Calculated properties

We ran HSE06 on a Ge atom occupying a Ga lattice site (GeGa) in GaTi3 in Pm-3n (1/8 substitution) and found that its ΔE_sub is -0.43 eV. We ran r²SCAN on Li substituting for Mg in MgCeNi4 in F-43m (1 in 8) (remark: doubtful: it includes the strain energy of another functional's geometry) and found that its ΔE_sub is 0.26 eV. We ran r²SCAN on Se substituting for Sb (site 3 of 3) in Ga6AlAs4Sb3 in Cm (1 in 9) (remark: doubtful) and found that its ΔE_sub is -0.16 eV. We ran PET-OMat-S (machine-learned potential) on a C atom occupying a B lattice site (CB) (3-fold site) in NiYB4 in I4/mmm (1/16 substitution) and found that its ΔE_sub is 0.74 eV. We ran r²SCAN on a Ge atom occupying an O lattice site (GeO) (4-fold site) in Ga2Ca2O5 in Ima2 (1/20 substitution) and found that its ΔE_sub is 8.90 eV. We ran LDA on a Sb atom occupying a Se lattice site (SbSe) (next to 3 Sn) in PtSnS3Se in Cm (1/6 substitution) (remark: doubtful: it includes the strain energy of another functional's geometry) and found that its ΔE_sub is 1.68 eV. We ran r²SCAN on an As atom occupying a Sb lattice site (AsSb) (site 1 of 2) in AlIn5P4Sb2 in P3m1 (1/6 substitution) and found that its ΔE_sub is -0.65 eV. When a P atom occupying a N lattice site (P_{N}) (next to 5 Ti and 1 V) in VTi5C3N3 in Pm (1/6 substitution) is calculated with HSE06, the ΔE_sub is 3.38 eV. When a P atom occupying a S lattice site (PS) (site 3 of 3) in ordered SnS0.75Se0.75Te0.5 in Pm (1/6 substitution) is calculated with rVV10, the ΔE_sub is 1.23 eV. When a Bi atom occupying a Si lattice site (BiSi) in ordered ZnSn0.5Si0.5N2 in Pmn2_1 (1/4 substitution) is calculated with MS-B86bl (remark: doubtful: it includes the strain energy of another functional's geometry), the ΔE_sub is 6.41 eV. When Cu substituting for Pd in SrMgPdAg in R3m (1 in 8) is calculated with PBEsol, the ΔE_sub is 1.12 eV. When a N atom occupying an O lattice site (NO) (site 2 of 3) in ordered Hg0.25Zn0.75O in Pmn2_1 (1/16 substitution) is calculated with r2SCAN+D3(BJ), the ΔE_sub is 4.36 eV. When an Au atom occupying a Zn lattice site (AuZn) in Zn4NiRh2 in I4/mmm (1/16 substitution) is calculated with PET-MAD-S 1.6 (machine-learned potential), the ΔE_sub is 1.09 eV. We ran r2SCAN+D4 on a Sr atom occupying a Rb lattice site (SrRb) (site 1 of 2) in RbCl (rubidium chloride) in R3m (1/14 substitution) (remark: doubtful) and found that its ΔE_sub is 0.95 eV. When an Al atom occupying a Si lattice site (AlSi) in Ag2AuSiSe4 in I-42m (1/4 substitution) is calculated with r²SCAN, the ΔE_sub is -0.71 eV. When P substituting for Se (site 2 of 2) in Pb6SSe2Te3 in P3m1 (1 in 8) is calculated with r²SCAN (remark: doubtful), the ΔE_sub is 1.83 eV. When a Zr atom occupying a vanadium lattice site (Zr_{V}) in VNbCSn in P-3m1 (1/8 substitution) is calculated with PBEsol, the ΔE_sub is -0.55 eV. When Pb substituting for Au in Ag3AuSe2 in I4132 (1 in 4) is calculated with PET-OMAD-S+D3(BJ) (machine-learned potential), the ΔE_sub is 0.55 eV. When a Br atom occupying a S lattice site (BrS) (site 1 of 6) in ordered ZnS0.75Se0.25 in Cm (1/12 substitution) is calculated with MACE-MPA-0 (machine-learned potential), the ΔE_sub is 0.44 eV. When an Al atom occupying a Si lattice site (AlSi) in Rh2SrSiGe in Cmme (1/6 substitution) is calculated with rev-vdW-DF2 (remark: doubtful: it includes the strain energy of another functional's geometry), the ΔE_sub is 0.20 eV. When Al substituting for Co in Fe2CoNi9 in P4/mmm (1 in 4) is calculated with r2SCAN+rVV10, the ΔE_sub is -1.65 eV. We ran PET-OMat-S (machine-learned potential) on a Cu atom occupying a Cd lattice site (CuCd) in wurtz-stannite CdAg2SiS4 (1/4 substitution) and found that its ΔE_sub is 1.05 eV. We ran HSE06 on Sc substituting for Ti in TiIrSi in Pnma (1 in 8) (remark: doubtful: the cells may differ in a second way, such as a distortion that only some of them made, so their differences needn't come from the stated change) and found that its ΔE_sub is -0.58 eV. We ran r2SCAN+rVV10 on Y substituting for La (3-fold site) in La5Pt2Sn in Fmmm (1 in 20) and found that its ΔE_sub is -0.06 eV.